Calculated properties

Compound	Space group	Case	Functional	Remark	Result
Ag₅Al₄Co₄Cu	P1̄	-	GGA-PBEsol	-	DOS within ~0.4 eV of EF 0.757 states/eV per atom
CaIn₂LaPt₄	P6̄m2	point defect Fe_Pt (next to 3 Ca, 3 In, 1 La and 4 Pt), sublattice concentration 1/16	GGA-PBEsol	doubtful	cell spin magnetic moment 1.963 Bohr magnetons
Y2ZnAl	Fm-3m	neutral Y vacancy, 32-atom cell, from the pure elements	SG4	doubtful: it includes the strain energy of another functional's geometry	E_f 2.8 eV
Ta2Nb5Pd	I4/mmm	-	r2SCAN+SOC	-	DOS within ~0.4 eV of EF 0.986 states/eV per atom
CIn₂Ti₄	I4₁/amd	(001) facet, 6.4 Å thick	HSE	-	theoretical bandgap 0.0 eV
GaNTi₃	P4/mbm	(100) facet, 11.3 Å thick	r²SCAN	-	E_vac − EF 2.7 eV
thortveitite-type In₂O₇Si₂	-	point defect Fe_Si, sublattice concentration 1/8	r2SCAN+rVV10	-	energy of substitution 6.3 eV
Zr2MoRh	Fm-3m	(110) surface, 9.2 Å film	HSE	doubtful: it includes the strain energy of another functional's geometry	surface energy γ 2.3 J/m²
AlNi₂Ta	Fm3̄m	(110) facet, 8.4 Å thick	GGA-PBEsol	-	E_vac − EF 4.5 eV
Mg₂PtSn	P4/mmm	(110) facet, 6.6 Å thick	r²SCAN	-	E_vac − EF 4.1 eV
CoGeRu₃Si₃	R3	-	r²SCAN	doubtful	average volume per atom 13 Å³ per atom
STi	P6₃/mmc	point defect O_S, sublattice concentration 1/18	GGA-PBEsol	-	DOS within ~0.4 eV of EF 0.562 states/eV per atom
NaICl2	P63/mmc	-	GGA-PBEsol	-	average volume per atom 32 Å³ per atom
Cs2CeCl6	Fm-3m	(111) surface, 12.2 Å film	HLE16	-	VBM depth below vacuum 8.7 eV
CaO₆PbTi₂	Amm2	point defect Ti_Ca×, 40-atom supercell, elemental reference states	MACE-MPA-0+D3(BJ) (machine-learned potential)	-	E_f 2.4 eV
Fe6IrSn	C2/m	-	GGA-PBEsol	-	DOS within ~0.4 eV of EF 0.843 states/eV per atom; degree of spin polarisation around EF -23.66 %; largest single-site spin moment (m_max) 2.555 Bohr magnetons